Computed values

| Crystal | Space group | Case | Method | Remark | Magnetic moment [μB/atom] |
|---|---|---|---|---|---|
| Ca2V2O7 | P-1 | - | PBE+U | - | 0.00 |
| FeMnSbO6 | P42nm | - | r2SCAN | - | 0.89 |
| RuNiAg | Fmm2 | - | PBE | - | 0.46 |
| SrFe2SiO6 | C2 | - | PBE+U | - | 0.00 |
| CoCu | Pm-3m | - | PW91 | - | 0.73 |
| Ni₁₁CoO₁₆ | P-4m2, tetragonal | - | r2SCAN | - | 0.04 |
| CuCoTi₂ | P4/mmm, tetragonal | shear strain of +2.25% between the [100] and [001] directions | BLYP | doubtful | 0.05 |
| cobalt orthosilicate | Fd-3m, cubic | -0.5% (001) biaxial strain | PBE | - | 0.86 |
| MnGaS2I | P2/m | on the lattice of MnGaSe2I | PBEsol | - | 0.00 |
| Ni₃Co₃Fe₂ | P4mm, tetragonal | - | LAK | - | 1.66 |
| MgNiO2 | R-3m | - | PW91 | - | 0.00 |
| FeNa₃Rb₂O₄ | Ibam, orthorhombic | - | PBE+U | - | 0.00 |
| Ni₅IrFe₂ | I4/mmm, tetragonal | at p = 8 GPa | PBE+rVV10L | - | 1.16 |
| PtCoAsI | P3m1, trigonal | - | PBE | - | 0.08 |
| Nb2MnB2 | P4/mbm | spins ferromagnetic | PBEsol | - | 0.08 |
| Mn₃Fe₂O₈ | Cmce, orthorhombic | - | r2SCAN | - | 0.08 |
| BiSnMn₆ | P-6m2, hexagonal | -3% (11-20) biaxial strain | PBE | - | 1.23 |
| CuSr₂SbO₆ | Fm-3m, cubic | - | PBE+U | - | 0.00 |
| Mn₃NiCaO₈ | R-3m, rhombohedral | - | r2SCAN | - | 0.85 |
| CoFe₂ | Fmmm, orthorhombic | +0.75% (010) biaxial strain | LDA | - | 2.30 |
| MnFePtNi | Pmmm | - | LDA | - | 0.00 |
| AgNi₂Co₃ | P-3m1, trigonal | using the Co₃Ni₂Cu cell parameters | PW91 | - | 1.00 |
| CsLiCoF4 | P4/mmm | - | r2SCAN | not the ground state | 0.43 |
| PdPt₂Fe₉ | P4/mmm, tetragonal | - | PBE | - | 2.11 |